{"compound": "rhombohedral TaS2", "space_group": "R-3m", "system": "Ga replacing Ta (Ga_Ta), 1 out of 8", "method": "r²SCAN+D3(BJ)", "lattice parameter a [angstrom]": 3.404, "unit-cell parameter c [angstrom]": 35.58, "average distance from the dopant site to its 6 nearest neighbors [angstrom]": 2.436, "relative variation of the volume per atom [%]": 1.178}
{"compound": "tetragonal BiZnSrSb", "space_group": "I4/mmm", "system": "(100) face, thickness t = 9.0 Å", "method": "HISS+SOC", "remark": "doubtful: it includes the strain energy of another functional's geometry", "E_surf [J/m2]": 0.5}